Simulation summary

According to transition-state theory on r²SCAN+rVV10, the reaction [C6H6N]* + MoCl5 → Cl* + [C6H6N]MoCl4* at a full inhibitor layer of aniline (bound by aniline → C6H6N* + ½ H2; 4.0 per nm²) on O-precovered Ru(0001) (θ = 0.25 ML, hcp hollows, 2×2 structure) (1.76 nm² supercell, gas pressure 10 Pa) (remark: not checked against measurements; an unconfirmed saddle; each molecule is taken to wait as the bound ion; the adsorbed precursor is ionized, so this holds only at about one per cell; with estimated vibrations) has a log10 of the frequency factor for reaction of the adsorbed molecule in s⁻¹ at 400 °C of 12.0 and a log10 of the surface reaction rate constant relative to the adsorbed state, k in s⁻¹, T = 400 °C of -5.3.